ZrNiC (space group P-62m) | r2SCAN | Re(ε) at 633 nm: 12 | imaginary dielectric function ε_2(633 nm): 17